Calculated properties

| compound | space group | functional | remark | result |
|---|---|---|---|---|
| Mn13Si2 | #2 | DFT (r2SCAN) | - | PDOS(E_F) of manganese 3d orbitals per eV per atom of Mn 0.60; PDOS(E_F) of silicon 3p orbitals per eV per atom of Si 0.16 |
| AgCu3F7 | C2/m | r²SCAN+U | - | ΔH_f -1.68 eV atom⁻¹ |
| double perovskite Pb2MgTeO6 | #225 | DFT (r2SCAN) | - | calculated volume deformation potential of the minimum direct band gap -7.44 eV; bulk modulus 138 GPa |
| Ta2CrPt9 | P4/mmm | DFT (r2SCAN) | - | avg. Bader vol. (Ta) 11.6 Å³; avg. Bader vol. (Cr) 10.3 Å³; avg. Bader vol. (Pt) 16.9 Å³ |
| V8CrMn2 | #12 | DFT (r2SCAN) | - | electric field gradient (EFG) V_zz at chromium nuclei 0.23 ×10²¹ V/m²; η_Q(Cr) 0.84; magnitude of e²qQ/h at the Cr site 0.829 MHz; highest ν_NQR(Cr) 0.461 MHz; electric field gradient (EFG) V_zz at manganese nuclei 2.10 ×10²¹ V/m²; η_Q(Mn) 0.48 |
| MgHfRhCu | F-43m | DFT (r2SCAN) | - | intensity reflection coefficient at 450 nm 42 %; intensity reflection coefficient at 550 nm 34 %; intensity reflection coefficient at 633 nm 37 %; intensity reflection coefficient at 650 nm 39 % |
| ordered TiIrCuGa0.5Al0.5 | #115 | DFT (r2SCAN) | - | Ti 3d electron count per atom (filled states) 2.9; occupied Ti 3d band centre relative to E_F -2.48 eV; Ir 5d electron count per atom (filled states) 8.1; occupied Ir 5d band centre relative to E_F -3.34 eV; Cu 3d electron count per atom (filled states) 9.7; occupied Cu 3d band centre relative to E_F -3.49 eV |
| SnBiAsS | #25 | r²SCAN+rVV10 | - | σ_abs/V for a small spherical nanoparticle in water at λ = 400–700 nm 9.5 μm²/μm³; σ_abs/V for a small spherical nanoparticle in water at λ = 700–1350 nm 2.3 μm²/μm³ |
| BaIn2Sb4 | Pnma | r²SCAN+rVV10 | - | avg. Bader charge (Ba) 1.33 e; avg. Bader charge (In) 0.49 e; avg. Bader charge (Sb) -0.58 e |
| KCu2P | #141 | DFT (r2SCAN) | - | calculated energy gap 0.81 eV |
| Ru2NbAl | P4/mmm | DFT (r2SCAN) | - | real part ε_1 of the complex permittivity for 633 nm light 28; absorptive part ε_2 of the complex permittivity for 633 nm light 24 |
| Hf2RhAg3 | P4mm | DFT (r2SCAN) | metallic, and in good metals electrons carry most of the heat | bulk/shear modulus ratio 3.71; longitudinal sound velocity v_L 4.02 km s⁻¹; sound velocity v_T (shear mode) 1.79 km s⁻¹; average sound velocity 2.02 km s⁻¹; Θ_D 230 K; glass limit of κ_lat 0.62 W m⁻¹ K⁻¹ |
| LiMgPdSn-type MnFeCoGe | - | DFT (r2SCAN) | - | ΔH_f -0.05 eV atom⁻¹ |
| Hf3Nb2B6 | #65 | DFT (r2SCAN) | - | ΔH_f -0.89 eV atom⁻¹ |
| La3RuTe2 | #139 | r²SCAN+rVV10 | - | cell volume per atom 31.6 Å3/atom |
| ZrPd6Cu | #123 | DFT (r2SCAN) | - | interband part of Im ε(ω) at a photon energy of 0.5 eV 43; interband part of Im ε(ω) at a photon energy of 0.75 eV 35; interband part of Im ε(ω) at a photon energy of 1 eV 44; interband part of Im ε(ω) at a photon energy of 1.25 eV 27; interband part of Im ε(ω) at a photon energy of 1.5 eV 19; interband part of Im ε(ω) at a photon energy of 2 eV 28 |
| La2AgAu3 | #69 | DFT (r2SCAN) | - | width of the hyperbolic frequency range 0.00 eV; average interband ε₂ between 800 and 2500 nm 36 |
| Y6Al2C | #225 | DFT (r2SCAN) | - | unscreened Drude plasma frequency ħω_p 2.41 eV; position of the lowest plasmon resonance 12.78 eV; plasmonic FOM (−Re ε/Im ε) at 633 nm 0.14; solar absorptance at zero transmittance 49 %; daylight transmittance of a 10 nm film 31 %; average interband ε₂ between 800 and 2500 nm 28 |
| LiMg2AtO6 | #146 | r²SCAN shifted to the HSE06 gap | - | n_o(589 nm) 2.05; n_c(589 nm) 2.04 |
| Ru4PdAl5 | #123 | DFT (r2SCAN) | - | intensity reflection coefficient at 450 nm 40 %; intensity reflection coefficient at 550 nm 34 %; intensity reflection coefficient at 633 nm 44 %; intensity reflection coefficient at 650 nm 47 % |
| MnV4Se8 | F-43m | DFT (r2SCAN) | - | CBM effective mass 13.00 m_0 |
| Mn3NiP4 | Pm | DFT (r2SCAN) | - | elastic tensor component C11 254 GPa; elastic tensor component C12 42.0 GPa; elastic tensor component C13 43.0 GPa; elastic tensor component C22 205 GPa; elastic tensor component C23 65.6 GPa; elastic tensor component C33 253 GPa |
| PdSe2 | Pnnm | DFT (r2SCAN) | - | color coordinate L* 75; a* -1; b* 8; colour coordinate C* (CIELAB) 8 |
| V4AuZnC2 | #187 | DFT (r2SCAN) | - | intensity reflection coefficient at 450 nm 55 %; intensity reflection coefficient at 550 nm 59 %; intensity reflection coefficient at 633 nm 58 %; intensity reflection coefficient at 650 nm 57 % |
| TlSrUBr6 | P-31c | r²SCAN+U | - | cell volume per atom 40.4 Å3/atom |
| CaSb2H2F14 | #14 | r²SCAN shifted to the HSE06 gap | - | n(589 nm) nearly ⊥ ab 1.39; refractive index for 589 nm light polarised parallel to the b-axis 1.40; refractive index at 589 nm in a direction 10° from the a axis 1.41 |
| LaFe6Si6 | #191 | DFT (r2SCAN) | - | magnetic moment per atom 0.00 μB/atom |
| Au2O(TeO3)2 | #32 | r²SCAN+rVV10 | - | valence band DOS mass 4.6 m_0; effective density of states in the valence band at 300 K 2.5e+20 cm^-3; valence-band separation E_v1 − E_v2 0.00 eV |
| DyCo3B2 | P6/mmm | DFT (r2SCAN) | - | density of states at the Fermi level 0.32 per eV per atom |
| Sr2La2CuMnO8 | #123 | r²SCAN+U | - | cell volume per atom 13.2 Å3/atom |
| Ca2Pt3AuGa4 | P-4m2 | DFT (r2SCAN) | - | interband part of Im ε(ω) at a photon energy of 3 eV 5.3; interband part of Im ε(ω) at a photon energy of 5 eV 6.0 |
| LiSrPuO5 | #15 | DFT (r2SCAN) | - | absolute value of the spin moment μ_S at the Pu site (SOC included) 0.99 μ_B |